According to vdW-DF-cx, Au2BiAlO4 (space group P-3m1) has a hole mass (harmonic mean over directions) of 0.459 m_e.